First-principles data

Compound	Space group	Functional	L*	CIE 1976 a* coordinate	b*	Chroma C*
CaAuSi	Imm2	DFT-r2SCAN	73	-4	2	5
Nd3Co13B2	P6/mmm	DFT-r2SCAN	80	1	0.00	1
ZrNi4Sn	F-43m	DFT-r2SCAN	81	-1	-1	2
α-Rh2As	-	DFT-r2SCAN	76	-8	9	12
Y4AlSi3	Pmm2	DFT-r2SCAN	71	0.00	0.00	0.00
ScTaPd14	P4/mmm	DFT-r2SCAN	83	0.00	2	2
SrPd9Ga2	I41/amd	DFT-r2SCAN	79	0.00	3	3
BaGa2Sn2	I4/mmm	DFT-r2SCAN	82	-4	-5	6